DFT results

formula & space group & system & theory & remark & electron band mass [mₑ] \\
\hline
Sn$_2$PbSrO$_6$ & P4/mmm, No. 123 & - & optB88-vdW & - & 0.21 \\
ordered Sn$_{0.5}$Ge$_{0.5}$O$_2$ & I4$_1$md, No. 109 & +3% equibiaxial strain in (001) & revPBE+D3 & doubtful: the gap is so narrow that the bands may be inverted & 0.15 \\
RbSbF$_6$ & R-3, No. 148 & - & DFT-PBEsol & - & 0.85 \\
Al$_3$GaSc$_2$N$_6$ & Cm, No. 8 & +2% axial strain in the [001] direction & DFT (LDA) & - & 0.29 \\
CdPbSe$_2$ & P3m1, No. 156 & - & TASK & - & 0.41 \\
Al$_3$AsSb$_2$ & Cm, No. 8 & - & SCAN & - & 0.12 \\
Na2TaNbO6 & Fm-3m & +2% uniaxial strain along [110] & DFT (r2SCAN) & - & 0.44 \\
InSc$_2$N$_3$ & Immm, No. 71 & - & AM05 & - & 0.41 \\
AlIn$_2$N$_3$ & C2/m, No. 12 & - & DFT (r2SCAN) & - & 0.17 \\
AlInO$_3$ & P6$_3$/mmc, No. 194 & -1% equibiaxial strain in (10-10) & DFT (r2SCAN) & - & 0.30 \\
Cu2InAlTe4 & I-4 & +1.2% uniaxial strain along [110] & DFT (LDA) & - & 0.05 \\
Fe$_2$SrP$_4$O$_{14}$ & P-1, No. 2 & -3% equibiaxial strain in (001) & DFT-PBEsol & not the ground state; doubtful & 6.37 \\
AlGaPbTe$_4$ & I222, No. 23 & - & DFT-PBE & doubtful & 0.31 \\
W4Se7S & Cm & - & DFT-PBEsol & doubtful & 0.44 \\
ordered BiSbSe$_{0.5}$Te$_{2.5}$ & - & two-dimensional crystal & DFT-PBE & - & 0.10 \\
InS & - & sheet, -1.5% uniaxial strain in its plane, at right angles to a shortest lattice vector & DFT-PBE & - & 0.25 \\